First-principles data

Sc2AsTe in No. 194, (0001) in-plane biaxial strain of -3%, no out-of-plane cell relaxation by DFT (PBEsol) -> lowest zone-center optical phonon frequency (negative if imaginary) 89.16 cm-1
Al3GaN2P2 in No. 6 by MACE-MPA-0 (machine-learned potential) -> ΔH_f -0.76 eV/atom
Pb5Se4Te in R-3m, +2% biaxial strain in the (0001) plane by r2SCAN meta-GGA (remark: without LO-TO splitting) -> top zone-centre optical mode 141 cm-1
TeSe2 in No. 166 by r2SCANh (remark: doubtful) -> calculated energy gap 0.54 eV